Simulation summary

formula & space group & system & functional & Bader charge of the V atom (defect charge +3) [e] & Bader charge of the V atom (defect charge +2) [e] & Bader charge of the V atom (defect charge +1) [e] & Bader charge of the V atom (defect charge 0) [e] & Bader charge of the V atom (defect charge -2) [e] \\
\hline
lead zirconate & Pbam & substitutional vanadium impurity at the lead site, on the 4h site with 8 O neighbours at a mean 2.73 Å & r2SCAN & 2.26 & 2.09 & 1.85 & 1.50 & 1.17 \\